We ran r²SCAN on tetragonal Ca2ZrO4 in I4/mmm, no. 139 (on the lattice of Ca2MoO4) and found that its mean nearest-neighbor separation is 2.051 angstrom and its Zr-site bond length averaged over the 6 nearest neighbours is 1.987 angstrom.